First-principles data

O vacancy with added 2 H near the interface of amorphous HfO2 on monolayer WSe2, at a depth of 2.0 Å in amorphous HfO<sub>2</sub> from interface 1 by r2SCAN+rVV10 (remark: one site in one model; the passivant doesn't stay bonded at the defect; a nearby site is lower; a lower state of another sort isn't counted; an unsure charge correction; the same calculation in HSE06 missed its lab check) → E(+4/+2) − E<sub>v</sub>, 1L-WSe<sub>2</sub> 0.31 eV